compound & symmetry & system & theory & remark & net spin moment [Bohr magnetons per atom] \\
\hline
InNi$_5$ & Cmmm, #65 & opposite spins on successive (100) layers & DFT-PBEsol & doubtful & 0.0 \\
B19 TiAu & Pmma & at 10 GPa & LDA (VWN) & doubtful: the smearing may have much effect on the result & 0.0 \\
Ag$_2$Mn & C2/m, #12 & (010) in-plane biaxial strain of +0.5% & DFT-r2SCAN & - & 0.0 \\
MnMgF$_6$ & Fm$\bar{3}$m, #225 & udud magnetic order & HSE12 & - & 0.0 \\